Relaxed structures from a DFT study of these cases:
- a Si vacancy with added H near the interface of amorphous SiO2 on amorphous InGaZnO4
- a Si vacancy near the interface of amorphous SiO2 on amorphous InGaZnO4

They can include metastable forms and reference structures, such as a clean host or a free molecule. Learned potentials proposed many of the starting structures, and made any amorphous part.

A periodic cell (Ga20In20O150Si34Zn20), relaxed in HSE06:
244
Lattice="11 0 0 0 11 0 0 0 26.3236" pbc="T T T"
O 7.588 9.997 0.138
Si 9.279 10.104 0.057
O 9.721 0.578 0.353
O 6.696 1.937 0.394
O 4.62 3.796 0.532
O 1.539 7.537 0.501
Zn 8.829 2.183 0.576
Zn 0.421 5.842 0.558
Ga 6.258 0.197 0.696
O 2.154 2.542 0.688
O 2.141 10.492 0.801
In 5.368 5.834 0.881
O 9.513 6.092 0.95
O 6.617 7.491 1.086
O 9.966 9.08 1.136
In 8.591 7.629 1.844
Ga 0.937 8.749 1.912
Zn 2.999 3.904 1.96
O 9.05 3.285 2.131
In 1.939 1.05 2.177
O 1.066 4.783 2.152
O 6.055 10.809 2.454
O 4.323 5.448 2.658
Zn 4.637 9.415 2.728
Ga 10.695 3.655 2.809
O 2.73 8.498 2.831
O 10.984 7.526 3.073
O 0.753 10.271 3.129
O 0.435 2.037 3.231
O 5.989 2.88 3.15
O 3.538 10.964 3.346
O 3.137 2.532 3.394
Zn 7.863 2.583 3.452
O 8.159 8.571 3.622
Ga 5.569 4.55 3.775
Zn 3.682 7.028 3.75
Zn 7.47 10.351 3.788
O 7.023 5.668 3.9
Zn 0.832 5.947 3.876
In 5.066 1.24 4.013
Ga 2.266 9.889 4.149
O 8.568 0.912 4.165
O 5.146 8.261 4.27
O 10.347 4.606 4.412
In 10.649 0.658 4.586
Zn 6.866 7.448 4.838
In 9.967 8.223 4.75
O 2.426 6.207 4.957
Ga 2.565 2.209 5.141
O 6.254 10.935 5.241
O 1.722 0.568 5.39
O 4.784 4.6 5.43
In 8.413 4.983 5.356
O 7.342 3.197 5.524
O 2.61 9.078 5.719
O 10.179 9.977 5.704
O 8.643 6.982 5.814
O 4.239 1.845 5.894
O 1.822 3.637 6.022
Zn 5.135 9.399 5.954
O 0.241 7.169 6.111
O 10.167 1.908 6.224
Zn 10.889 3.708 6.185
In 7.977 1.267 6.289
Ga 3.142 4.957 6.262
Ga 1.978 7.556 6.521
Ga 5.636 3.547 6.752
O 6.261 7.997 6.914
O 9.53 4.819 7.226
In 2.084 10.543 7.278
O 3.199 6.452 7.41
Ga 10.033 6.686 7.45
O 6.186 1.887 7.542
O 4.294 10.166 7.55
O 6.609 4.923 7.646
Zn 9.936 9.965 7.626
Ga 4.59 0.983 7.704
O 7.969 10.662 7.744
O 3.932 3.936 7.765
Zn 5.362 6.555 8.019
Ga 7.5 8.835 7.988
Zn 10.537 1.756 8.245
O 9.241 8.196 8.221
O 1.719 8.661 8.233
O 2.839 1.288 8.292
O 8.634 2.223 8.308
O 0.346 0.003 8.394
Ga 8.011 3.999 8.538
Ga 2.591 3.058 8.651
O 0.444 6.211 8.699
O 0.745 3.292 8.8
Ga 7.102 1.252 9.223
In 2.337 7.004 9.425
O 4.483 7.59 9.49
O 5.209 0.653 9.625
Ga 10.856 4.736 9.576
O 6.897 8.927 9.724
In 4.841 9.593 9.743
O 9.014 4.948 9.805
O 6.907 3.109 9.861
Zn 0.958 9.627 9.946
O 3.385 3.078 10.398
Zn 5.275 3.854 10.588
O 6.208 5.716 10.72
O 7.795 0.532 10.787
O 3.347 5.762 10.769
O 2.969 10.145 10.797
O 10.38 10.239 10.876
In 8.436 9.482 11.013
In 3.327 1.131 11.126
O 1.36 8.011 11.126
Ga 8.004 5.749 11.165
O 0.507 4.972 11.294
Ga 4.82 6.768 11.299
O 9.897 2.363 11.366
Zn 2.351 4.334 11.531
In 7.858 2.44 11.733
O 8.898 7.257 11.692
Ga 10.706 0.778 11.873
O 1.421 1.45 12.042
O 5.764 2.52 12.092
O 4.794 8.514 12.065
In 0.161 6.873 12.411
Zn 10.472 3.801 12.523
O 7.938 4.446 12.488
In 2.691 8.876 12.689
O 7.522 9.406 12.918
O 3.756 1.443 13.228
O 4.798 5.762 13.207
O 2.593 4.206 13.443
O 2.321 6.846 13.38
O 9.965 10.919 13.419
Si 5.314 1.851 13.509
Ga 5.681 9.413 13.521
O 6.004 0.36 13.673
O 10.441 5.374 13.704
Zn 8.337 7.726 13.711
Zn 7.973 0.101 13.795
O 10.261 8.232 13.763
O 1.313 9.891 13.834
O 8.335 1.982 13.915
Si 3.278 5.632 13.889
In 1.965 2.197 14.012
O 10.915 2.615 14.046
In 6.534 4.731 14.034
Si 10.775 9.71 14.191
O 4.006 9.447 14.433
O 5.615 2.994 14.611
O 6.544 8.154 14.711
O 8.116 6.027 14.754
Si 9.559 2.406 14.895
Si 9.558 5.328 15.059
O 5.844 7.2 15.441
O 9.134 3.836 15.518
O 3.479 5.658 15.486
O 10.224 9.856 15.736
O 2.135 2.219 16
Si 3.938 9.843 16.012
O 9.84 1.412 16.128
O 10.485 5.935 16.234
O 5.298 10.667 16.298
O 2.651 10.701 16.431
O 7.838 10.86 16.486
Si 9.464 10.938 16.654
O 6.303 7.308 16.788
Si 3.381 5.158 17.007
O 3.971 8.572 17
Si 2.397 1.148 17.138
O 4.295 3.841 17.137
Si 6.442 0.273 17.235
O 6.205 1.872 17.362
O 1.808 5.006 17.387
Si 0.308 5.616 17.576
Si 4.967 7.574 17.76
Si 4.879 2.6 17.974
O 4.117 6.228 17.991
O 3.702 1.5 18.053
O 1.174 1.038 18.18
O 9.885 10.756 18.191
O 0.456 7.063 18.285
O 10.44 4.602 18.493
O 6.412 10.643 18.724
Si 10.855 0.752 19.031
O 5.66 8.155 19.114
O 9.99 2.096 19.276
O 5.319 3.132 19.437
O 2.522 8.158 19.582
Si 10.247 3.611 19.747
Si 1.084 7.422 19.708
Si 5.797 9.636 19.816
O 4.276 9.987 20.256
O 0.256 0.075 20.432
O 3.057 4.016 20.419
O 1.306 6.06 20.53
O 0.114 8.434 20.509
O 0.58 3.565 20.649
Si 4.639 3.881 20.677
O 9.026 4.124 20.695
O 5.183 5.397 20.843
Si 3.272 8.869 20.833
Si 1.712 4.606 21.066
O 6.641 9.735 21.183
Si 0.567 9.771 21.316
O 4.025 7.713 21.693
O 2.138 9.628 21.695
O 4.908 3.044 22.027
Si 4.963 6.447 22.049
Si 8.762 3.971 22.279
O 6.439 6.965 22.394
O 7.487 3.031 22.539
O 1.866 4.764 22.659
O 10.777 9.865 22.697
Si 6.692 10.355 22.702
O 6.018 0.827 22.782
O 8.867 8.042 22.797
Si 6.053 2.42 22.974
O 10.11 3.44 22.987
O 8.484 5.417 23.01
O 8.273 10.598 23.003
Si 7.814 6.897 23.194
O 4.308 5.619 23.301
Si 9.379 9.488 23.361
O 6.049 9.37 23.783
Si 2.862 5.109 23.868
O 5.722 2.844 24.503
Si 10.533 3.479 24.556
O 2.314 6.397 24.7
O 0.705 2.399 24.8
O 2.925 3.745 24.751
O 7.549 6.957 24.798
O 9.624 9.436 24.945
O 2.951 0.964 25.075
O 10.863 4.971 25.139
O 2.803 9.133 25.051
O 9.105 3.217 25.31
Si 2.216 2.41 25.398
In 8.671 5.303 25.614
In 6.156 8.492 25.595
Si 2.725 7.624 25.681
Si 3.144 10.527 25.856
Si 5.917 3.236 26.06
O 4.278 7.314 26.141
O 6.83 4.588 26.241
O 4.75 10.36 26.295

A periodic cell (Ga20In20O150Si34Zn20, charge -1, net moment 1 μB), relaxed in HSE06:
244
Lattice="11 0 0 0 11 0 0 0 26.3236" pbc="T T T"
Si 9.334 10.04 0.039
O 7.645 9.935 0.132
O 9.776 0.518 0.313
O 6.763 1.87 0.396
O 4.686 3.724 0.522
O 1.58 7.492 0.508
Zn 8.878 2.114 0.604
Zn 0.461 5.795 0.596
Ga 6.313 0.134 0.706
O 2.212 2.526 0.709
O 2.229 10.496 0.801
In 5.418 5.757 0.884
O 9.552 6.033 0.972
O 6.694 7.397 1.07
O 10.015 9.019 1.12
In 8.65 7.578 1.882
Ga 0.942 8.686 1.944
Zn 2.979 3.89 2.015
In 1.941 1.021 2.192
O 9.032 3.204 2.167
O 1.046 4.732 2.195
O 6.066 10.753 2.453
O 4.318 5.393 2.636
Ga 10.671 3.606 2.85
O 2.719 8.464 2.837
Zn 4.639 9.387 2.771
O 10.942 7.476 3.077
O 0.762 10.243 3.106
O 0.411 1.982 3.241
O 5.982 2.83 3.155
O 3.538 10.939 3.349
O 3.119 2.508 3.427
Zn 7.852 2.51 3.51
O 8.167 8.554 3.631
Zn 3.676 6.984 3.736
Ga 5.55 4.497 3.787
Zn 7.424 10.309 3.85
O 6.998 5.62 3.906
In 5.041 1.218 4.043
Zn 0.762 5.899 3.954
O 8.558 0.838 4.247
Ga 2.254 9.875 4.157
O 5.143 8.202 4.271
O 10.297 4.539 4.448
In 10.643 0.632 4.643
In 9.945 8.191 4.779
O 2.412 6.176 4.923
Zn 6.846 7.414 4.862
Ga 2.559 2.21 5.184
O 6.166 10.881 5.25
O 1.735 0.558 5.392
O 4.741 4.572 5.425
In 8.355 4.934 5.392
O 7.301 3.133 5.534
O 2.675 9.054 5.698
O 10.456 9.88 5.733
O 8.598 6.946 5.799
O 4.246 1.875 5.924
O 1.773 3.633 6.029
Zn 5.062 9.359 6.003
O 0.215 7.036 6.061
O 10.134 1.862 6.298
Zn 10.845 3.671 6.267
Ga 3.103 4.953 6.265
In 7.944 1.258 6.39
Ga 1.936 7.554 6.474
Ga 5.555 3.509 6.773
O 6.222 7.994 6.96
O 9.459 4.781 7.246
In 2.035 10.527 7.281
O 3.162 6.457 7.376
Ga 9.998 6.637 7.452
O 6.139 1.868 7.616
O 6.544 4.905 7.622
Zn 9.977 9.876 7.633
O 4.233 10.178 7.606
O 8.076 10.546 7.586
Ga 4.525 0.991 7.771
O 3.863 3.934 7.78
Zn 5.267 6.569 8.017
Ga 7.484 8.828 8.035
O 1.587 8.633 8.106
O 2.754 1.327 8.234
O 9.21 8.133 8.203
Zn 10.443 1.721 8.335
O 8.543 2.227 8.405
O 0.323 10.992 8.452
Ga 7.926 4.04 8.6
Ga 2.492 3.079 8.671
O 0.379 6.16 8.684
O 0.634 3.297 8.835
Ga 6.947 1.399 9.411
In 2.204 7.062 9.367
O 4.359 7.637 9.45
Ga 10.729 4.744 9.635
O 5.111 0.707 9.689
O 8.889 5.067 9.826
O 6.863 9.072 9.762
In 4.777 9.624 9.8
O 6.802 3.216 9.925
Zn 0.871 9.803 10.055
O 3.261 3.119 10.41
Zn 5.133 3.933 10.599
O 3.156 5.75 10.655
O 6.084 5.791 10.706
O 2.876 10.256 10.823
O 10.241 10.436 10.89
O 7.665 0.662 10.951
O 1.298 8.127 11.071
In 3.211 1.222 11.247
Ga 7.883 5.941 11.216
Ga 4.609 6.734 11.242
In 8.331 9.607 11.204
O 0.37 5.087 11.324
O 9.722 2.605 11.411
Zn 2.193 4.365 11.559
O 8.881 7.45 11.566
Ga 10.525 1.005 11.855
In 7.706 2.616 11.916
O 4.646 8.5 11.938
O 1.253 1.659 12.024
O 5.612 2.703 12.12
In 10.993 7.049 12.319
Zn 10.281 4.035 12.621
O 7.818 4.667 12.57
In 2.62 8.942 12.681
O 4.378 5.869 13.095
O 7.396 9.55 13.188
O 3.585 1.726 13.26
O 9.883 0.19 13.425
Ga 5.752 8.681 13.438
O 2.243 4.345 13.5
O 2.056 7.015 13.499
Si 5.143 2.162 13.604
O 10.276 8.566 13.602
O 10.199 5.671 13.678
O 6.662 7.125 13.677
O 1.357 10.194 13.708
Si 2.973 5.738 13.94
Zn 7.64 0.301 14.024
O 5.818 0.782 13.989
O 8.209 2.169 14.027
In 1.746 2.298 14.045
In 6.261 5.13 13.959
Zn 8.459 7.859 14.018
Si 10.805 10.01 14.081
O 10.757 2.889 14.162
O 4.222 9.168 14.432
O 5.358 3.429 14.574
Si 9.382 2.707 14.998
Si 9.729 5.617 15.241
O 8.931 4.191 15.494
O 3.34 5.667 15.543
O 8.844 6.864 15.6
O 10.449 10.177 15.678
O 2.054 2.051 16.011
Si 4.104 9.66 15.979
O 0.101 5.481 16.106
O 9.688 1.699 16.242
O 6.192 5.75 16.253
O 2.832 10.559 16.337
O 5.484 10.375 16.367
O 7.934 10.85 16.365
Si 9.54 0.127 16.593
O 6.239 7.008 16.588
Si 3.482 5.031 17.025
O 4.065 8.376 16.969
Si 2.465 0.969 17.081
O 4.372 3.707 17.066
Si 6.565 0.175 17.207
O 6.253 1.756 17.297
Si 0.548 5.405 17.619
O 2.03 4.758 17.679
Si 5.036 7.411 17.779
Si 4.933 2.481 17.919
O 3.769 1.369 17.983
O 4.241 6.063 18.056
O 9.875 10.798 18.133
O 1.295 0.753 18.179
O 0.614 6.915 18.223
O 10.522 4.542 18.531
O 6.618 10.589 18.721
Si 10.938 0.644 19.014
O 5.843 8.089 19.007
O 10.164 2.032 19.284
O 5.359 3.013 19.392
O 2.644 8.088 19.501
Si 1.22 7.322 19.641
Si 10.344 3.541 19.774
Si 5.95 9.56 19.762
O 4.412 9.89 20.162
O 0.236 8.319 20.443
O 0.258 10.946 20.427
O 3.14 3.876 20.488
O 1.484 5.996 20.507
O 0.654 3.531 20.702
Si 4.73 3.762 20.661
O 9.095 4.008 20.71
O 5.265 5.287 20.819
Si 3.388 8.796 20.755
Si 1.815 4.543 21.089
O 6.742 9.626 21.158
Si 0.659 9.648 21.277
O 4.138 7.635 21.613
O 2.25 9.561 21.606
O 5.045 2.933 22.003
Si 5.048 6.358 22.009
Si 8.849 3.877 22.3
O 6.526 6.869 22.351
O 7.602 2.909 22.578
O 1.926 4.741 22.679
O 10.906 9.689 22.685
Si 6.812 10.25 22.677
O 6.127 0.716 22.777
O 8.954 7.936 22.787
O 8.4 10.499 22.937
Si 6.157 2.309 22.982
O 10.2 3.377 23.017
O 8.545 5.325 23.009
Si 7.883 6.808 23.185
O 4.377 5.569 23.275
Si 9.483 9.378 23.34
O 6.187 9.258 23.759
Si 2.933 5.084 23.877
O 5.79 2.739 24.499
Si 10.613 3.436 24.588
O 2.394 6.38 24.694
O 0.791 2.363 24.821
O 3 3.725 24.764
O 7.606 6.88 24.782
O 9.687 9.365 24.928
O 3.042 0.951 25.081
O 2.857 9.103 25.066
O 10.932 4.935 25.157
O 9.191 3.166 25.347
Si 2.301 2.389 25.422
In 8.726 5.247 25.634
In 6.222 8.425 25.604
Si 2.779 7.595 25.701
Si 3.219 10.505 25.858
Si 5.978 3.163 26.054
O 6.883 4.522 26.21
O 4.33 7.275 26.166
O 4.833 10.309 26.246

A periodic cell (Ga20In20O150Si34Zn20, charge -1, net moment 1 μB), relaxed in HSE06:
244
Lattice="11 0 0 0 11 0 0 0 26.3236" pbc="T T T"
Si 9.334 10.04 0.043
O 7.646 9.934 0.135
O 9.776 0.518 0.316
O 6.763 1.87 0.399
O 4.687 3.724 0.525
O 1.581 7.492 0.511
Zn 8.879 2.113 0.607
Zn 0.462 5.795 0.599
Ga 6.314 0.134 0.709
O 2.213 2.526 0.712
O 2.229 10.495 0.804
In 5.418 5.756 0.888
O 9.553 6.032 0.975
O 6.695 7.396 1.073
O 10.016 9.019 1.123
In 8.651 7.577 1.885
Ga 0.943 8.686 1.947
Zn 2.98 3.89 2.018
In 1.941 1.021 2.195
O 9.033 3.204 2.17
O 1.047 4.731 2.197
O 6.067 10.752 2.456
O 4.318 5.392 2.639
O 2.72 8.464 2.84
Zn 4.64 9.387 2.774
Ga 10.671 3.606 2.853
O 10.943 7.476 3.08
O 0.762 10.243 3.109
O 0.412 1.981 3.244
O 5.982 2.83 3.158
O 3.119 2.508 3.43
O 3.539 10.938 3.352
Zn 7.853 2.51 3.513
O 8.168 8.554 3.634
Zn 3.677 6.984 3.739
Ga 5.551 4.497 3.79
O 6.998 5.62 3.909
Zn 7.425 10.309 3.853
In 5.042 1.218 4.046
Zn 0.763 5.899 3.956
Ga 2.255 9.874 4.16
O 8.559 0.838 4.25
O 5.144 8.202 4.274
O 10.298 4.538 4.451
In 10.643 0.631 4.646
In 9.946 8.191 4.782
O 2.413 6.176 4.926
Zn 6.846 7.414 4.865
Ga 2.559 2.209 5.188
O 6.167 10.881 5.253
O 1.736 0.558 5.395
O 4.741 4.572 5.428
In 8.355 4.934 5.395
O 7.301 3.132 5.537
O 2.676 9.053 5.701
O 10.456 9.88 5.736
O 8.598 6.946 5.802
O 4.247 1.875 5.927
O 1.774 3.633 6.032
Zn 5.063 9.359 6.006
O 0.216 7.035 6.064
O 10.135 1.861 6.301
Zn 10.846 3.671 6.27
Ga 3.104 4.953 6.268
In 7.945 1.258 6.393
Ga 1.937 7.553 6.477
Ga 5.556 3.509 6.776
O 6.223 7.994 6.964
O 9.46 4.781 7.249
In 2.035 10.527 7.284
O 3.163 6.457 7.379
Ga 9.999 6.637 7.455
O 6.14 1.867 7.619
O 6.545 4.905 7.625
Zn 9.977 9.876 7.636
O 4.234 10.178 7.609
O 8.076 10.546 7.59
Ga 4.526 0.991 7.775
O 3.864 3.934 7.783
Zn 5.268 6.569 8.02
Ga 7.485 8.827 8.038
O 1.587 8.633 8.109
O 2.755 1.326 8.237
O 9.21 8.133 8.206
Zn 10.444 1.721 8.338
O 8.543 2.227 8.408
O 0.323 10.991 8.456
Ga 7.927 4.04 8.603
Ga 2.493 3.078 8.674
O 0.379 6.16 8.688
O 0.635 3.297 8.838
Ga 6.948 1.398 9.414
In 2.204 7.061 9.37
O 4.36 7.637 9.453
Ga 10.729 4.743 9.638
O 5.112 0.707 9.692
O 8.889 5.067 9.829
O 6.864 9.072 9.765
In 4.777 9.624 9.803
O 6.803 3.216 9.929
Zn 0.872 9.803 10.058
O 3.262 3.119 10.413
Zn 5.134 3.933 10.603
O 3.157 5.75 10.658
O 6.085 5.791 10.709
O 2.877 10.255 10.826
O 10.242 10.435 10.893
O 7.666 0.661 10.954
O 1.299 8.126 11.074
Ga 7.883 5.94 11.219
Ga 4.61 6.734 11.245
In 8.331 9.607 11.207
In 3.212 1.222 11.251
O 0.371 5.087 11.327
O 9.723 2.604 11.415
Zn 2.193 4.365 11.562
O 8.882 7.449 11.569
Ga 10.526 1.004 11.858
In 7.707 2.616 11.919
O 4.646 8.499 11.941
O 1.254 1.658 12.027
O 5.613 2.702 12.124
In 10.994 7.049 12.322
Zn 10.282 4.034 12.624
O 7.819 4.667 12.573
In 2.621 8.941 12.684
O 4.379 5.869 13.098
O 7.397 9.55 13.191
O 3.586 1.726 13.264
O 9.883 0.189 13.429
Ga 5.753 8.681 13.441
O 2.244 4.345 13.503
O 2.057 7.014 13.502
Si 5.143 2.162 13.607
O 10.277 8.566 13.606
O 10.2 5.67 13.681
O 6.662 7.125 13.68
O 1.357 10.194 13.711
Si 2.974 5.738 13.943
Zn 7.641 0.3 14.027
O 5.819 0.781 13.992
O 8.21 2.168 14.03
In 1.747 2.298 14.048
In 6.261 5.129 13.962
Zn 8.46 7.858 14.021
Si 10.806 10.01 14.084
O 10.757 2.888 14.165
O 4.223 9.168 14.435
O 5.359 3.429 14.578
Si 9.383 2.707 15.001
Si 9.729 5.617 15.244
O 8.931 4.191 15.497
O 3.341 5.667 15.546
O 8.845 6.863 15.603
O 10.45 10.176 15.682
O 2.055 2.051 16.014
Si 4.105 9.659 15.983
O 0.102 5.481 16.109
O 9.688 1.698 16.245
O 6.193 5.75 16.256
O 2.833 10.559 16.341
O 5.484 10.374 16.37
O 7.934 10.85 16.369
Si 9.541 0.127 16.596
O 6.24 7.008 16.591
Si 3.483 5.031 17.028
O 4.066 8.376 16.972
Si 2.466 0.968 17.084
O 4.372 3.706 17.069
Si 6.566 0.174 17.21
O 6.254 1.756 17.3
Si 0.549 5.405 17.623
O 2.03 4.757 17.683
Si 5.037 7.41 17.782
Si 4.933 2.48 17.922
O 3.769 1.369 17.986
O 4.242 6.062 18.059
O 9.876 10.798 18.136
O 1.295 0.753 18.182
O 0.615 6.915 18.226
O 10.522 4.542 18.534
O 6.619 10.588 18.724
Si 10.938 0.643 19.017
O 5.844 8.088 19.01
O 10.165 2.032 19.287
O 5.36 3.013 19.396
O 2.645 8.087 19.504
Si 1.221 7.321 19.644
Si 10.344 3.541 19.778
Si 5.95 9.56 19.765
O 4.412 9.89 20.165
O 0.236 8.319 20.446
O 0.259 10.946 20.43
O 3.141 3.876 20.491
O 1.484 5.996 20.51
O 0.654 3.531 20.705
Si 4.73 3.762 20.664
O 9.096 4.008 20.713
O 5.266 5.286 20.823
Si 3.388 8.796 20.758
Si 1.815 4.543 21.092
O 6.743 9.626 21.161
Si 0.659 9.648 21.28
O 4.138 7.635 21.617
O 2.25 9.561 21.61
O 5.045 2.933 22.006
Si 5.049 6.357 22.013
Si 8.85 3.877 22.303
O 6.527 6.869 22.354
O 7.602 2.909 22.581
O 1.927 4.741 22.682
O 10.907 9.688 22.688
Si 6.812 10.249 22.681
O 6.127 0.715 22.78
O 8.955 7.936 22.79
O 8.401 10.499 22.94
Si 6.158 2.308 22.985
O 10.201 3.377 23.02
O 8.546 5.325 23.012
Si 7.883 6.807 23.188
O 4.378 5.569 23.279
Si 9.483 9.378 23.343
O 6.188 9.257 23.762
Si 2.934 5.083 23.88
O 5.791 2.739 24.502
Si 10.613 3.435 24.591
O 2.395 6.379 24.697
O 0.792 2.362 24.824
O 3.001 3.725 24.767
O 7.607 6.88 24.785
O 9.688 9.365 24.932
O 3.043 0.95 25.084
O 2.857 9.103 25.069
O 10.932 4.934 25.161
Si 2.301 2.388 25.425
O 9.192 3.166 25.35
In 8.727 5.246 25.637
In 6.223 8.425 25.607
Si 2.779 7.595 25.705
Si 3.22 10.505 25.861
Si 5.979 3.163 26.057
O 6.884 4.522 26.213
O 4.331 7.275 26.169
O 4.834 10.309 26.25

A periodic cell (Ga20In20O150Si34Zn20, charge -2), relaxed in HSE06:
244
Lattice="11 0 0 0 11 0 0 0 26.3236" pbc="T T T"
Si 9.338 10.114 0.011
O 9.789 0.601 0.189
O 7.662 9.993 0.193
O 6.753 1.918 0.41
O 4.685 3.797 0.522
Zn 0.534 5.848 0.486
O 1.628 7.561 0.526
Zn 8.89 2.168 0.581
O 2.19 2.582 0.637
Ga 6.313 0.184 0.748
O 2.297 10.557 0.81
O 9.643 6.119 0.868
In 5.481 5.796 0.971
O 6.776 7.417 1.053
O 10.099 9.13 1.069
In 8.777 7.652 1.794
Zn 2.958 3.962 1.947
Ga 0.967 8.779 1.947
O 8.991 3.396 2.026
O 1.046 4.827 2.124
In 1.935 1.113 2.161
O 6.059 10.769 2.488
O 4.267 5.457 2.652
Ga 10.631 3.72 2.754
Zn 4.606 9.445 2.802
O 2.733 8.552 2.872
O 0.771 10.364 3.043
O 0.315 2.066 3.071
O 5.883 2.845 3.134
O 10.922 7.586 3.079
O 3.026 2.587 3.331
O 3.57 0.008 3.435
Zn 7.802 2.739 3.397
O 8.173 8.632 3.466
O 6.97 5.542 3.699
Ga 5.462 4.493 3.818
Zn 3.618 7.027 3.773
Zn 7.596 10.425 3.767
Zn 0.75 5.971 3.873
O 8.554 1.061 4.025
In 5.143 1.19 4.121
Ga 2.222 10.003 4.171
O 5.13 8.234 4.303
O 10.265 4.649 4.355
Zn 6.848 7.383 4.405
In 10.595 0.752 4.529
In 9.861 8.227 4.804
O 2.331 6.255 4.948
Ga 2.561 2.297 5.102
O 1.648 0.696 5.318
O 6.431 10.936 5.295
O 7.292 3.239 5.436
In 8.312 5.025 5.41
O 4.738 4.736 5.484
O 8.349 7.043 5.627
O 9.863 10.089 5.574
O 1.911 9.117 5.664
O 4.258 2.044 5.814
O 1.754 3.703 5.959
Zn 5.41 9.282 6.043
Zn 10.832 3.78 6.149
O 0.043 7.09 6.13
O 10.081 1.97 6.196
In 7.93 1.355 6.295
Ga 3.058 5.012 6.317
Ga 1.778 7.548 6.518
Ga 5.462 3.526 6.792
O 4.067 10.295 6.902
O 9.515 4.881 7.193
In 2.009 10.589 7.237
O 6.243 8.062 7.326
O 2.944 6.484 7.427
O 6.136 1.911 7.5
Zn 9.847 10.039 7.505
Ga 10.024 6.651 7.613
Ga 4.65 0.819 7.692
O 6.566 4.814 7.729
O 3.817 3.967 7.806
O 7.951 10.691 7.937
Zn 10.505 1.816 8.232
O 9.272 8.241 8.165
O 0.258 0.047 8.285
O 2.912 1.253 8.268
O 1.614 8.699 8.271
Ga 7.527 8.872 8.305
O 8.597 2.207 8.354
Zn 5.641 6.486 8.407
Ga 2.582 2.975 8.74
Ga 7.834 3.885 8.761
O 0.36 6.225 8.842
O 0.722 3.285 8.853
O 5.45 0.21 9.303
Ga 7.196 1.011 9.284
In 2.342 7.045 9.426
Ga 10.733 4.704 9.635
O 4.458 7.572 9.584
Zn 0.606 9.437 9.795
O 8.877 4.965 9.851
O 6.819 2.843 9.974
O 7.068 8.752 10.087
In 5.063 9.433 10.289
O 3.351 2.971 10.492
O 6.103 5.553 10.559
Zn 5.234 3.704 10.67
O 3.17 5.648 10.707
O 10.325 10.315 10.835
O 7.644 0.386 11.027
O 1.407 8.115 11.118
O 0.37 4.915 11.342
O 3.389 10.286 11.251
O 9.751 2.32 11.39
Ga 7.85 5.877 11.38
Ga 4.692 6.489 11.372
Zn 2.193 4.244 11.545
In 8.502 9.473 11.451
In 3.329 1.232 11.632
O 9.129 7.29 11.617
Ga 10.652 0.812 11.921
In 7.718 2.316 11.926
O 4.715 8.211 12.134
O 1.342 1.511 12.202
O 5.59 2.426 12.229
In 0.19 6.862 12.361
Zn 10.124 3.877 12.527
O 7.986 4.38 12.537
In 2.712 8.915 12.778
O 6.857 6.792 12.868
O 4.476 5.678 13.156
O 9.862 10.816 13.343
O 2.229 4.288 13.484
O 2.145 6.925 13.458
O 7.365 9.28 13.461
O 3.619 1.858 13.618
O 10.361 5.421 13.729
Ga 5.771 8.248 13.69
Si 5.225 2.177 13.833
Zn 8.53 7.601 13.763
O 10.373 8.242 13.783
Si 3.033 5.637 13.915
O 1.336 10.004 13.863
O 8.229 1.845 14.043
O 10.71 2.634 14.05
Zn 7.477 0.045 14.223
In 1.723 2.351 14.208
In 6.594 5.171 14.172
Si 10.793 9.751 14.169
O 5.771 0.78 14.332
O 4.217 9.251 14.446
O 5.638 3.48 14.672
Si 9.414 2.408 14.97
O 8.316 6.227 15.142
Si 9.648 5.326 15.166
O 5.72 7.027 15.235
O 3.25 5.601 15.516
O 9.04 3.864 15.563
O 10.303 9.919 15.738
Si 4.014 9.739 15.977
O 9.792 1.456 16.228
O 1.891 2.215 16.21
O 10.804 5.705 16.228
O 2.799 10.752 16.253
O 6.268 7.517 16.477
O 7.866 10.806 16.48
O 5.38 10.361 16.56
Si 9.496 10.938 16.666
Si 3.455 5.121 17.022
O 3.816 8.463 16.968
Si 2.407 1.051 17.148
O 4.304 3.761 17.101
Si 6.492 0.212 17.285
O 6.192 1.801 17.309
Si 5.027 7.592 17.579
O 1.975 4.981 17.68
Si 0.449 5.525 17.663
Si 4.886 2.537 17.947
O 4.366 6.157 17.886
O 3.709 1.444 18.055
O 1.285 0.659 18.248
O 9.866 10.691 18.214
O 0.45 7.011 18.317
O 10.515 4.543 18.546
O 6.585 10.727 18.833
O 5.772 8.209 18.908
Si 10.91 0.606 19.052
O 10.157 2.019 19.242
O 5.342 3.069 19.411
O 2.56 8.101 19.551
Si 1.128 7.368 19.714
Si 10.34 3.519 19.765
Si 5.882 9.611 19.754
O 4.341 9.937 20.163
O 3.12 3.956 20.491
O 1.374 6.01 20.53
O 0.213 10.99 20.508
O 0.178 8.365 20.552
O 0.649 3.514 20.701
Si 4.708 3.816 20.675
O 9.071 3.975 20.675
O 5.261 5.332 20.82
Si 3.344 8.829 20.764
Si 1.772 4.57 21.102
O 6.652 9.617 21.172
Si 0.637 9.697 21.354
O 4.116 7.676 21.613
O 2.23 9.597 21.651
O 5.008 2.977 22.017
Si 5.037 6.407 22.003
Si 8.823 3.89 22.267
O 6.511 6.919 22.351
O 7.569 2.938 22.568
O 1.903 4.795 22.688
O 8.945 7.967 22.747
Si 6.778 10.276 22.667
O 6.095 0.746 22.772
O 10.9 9.747 22.768
O 8.537 5.355 22.934
O 8.377 10.53 22.873
Si 6.128 2.34 22.986
O 10.183 3.394 22.966
Si 7.883 6.831 23.157
O 4.365 5.614 23.264
Si 9.44 9.409 23.325
O 6.204 9.299 23.789
Si 2.933 5.121 23.876
O 5.782 2.769 24.508
Si 10.621 3.458 24.53
O 0.803 2.38 24.73
O 3.021 3.74 24.718
O 2.425 6.402 24.742
O 7.63 6.891 24.756
O 9.578 9.367 24.916
O 3.054 0.975 25.043
O 10.963 4.951 25.089
O 2.903 9.137 25.07
O 9.199 3.202 25.294
Si 2.3 2.412 25.364
In 8.736 5.259 25.624
In 6.263 8.455 25.623
Si 2.834 7.638 25.729
Si 3.26 10.55 25.85
Si 5.97 3.21 26.061
O 6.89 4.558 26.205
O 4.378 7.316 26.201
O 4.87 10.364 26.235
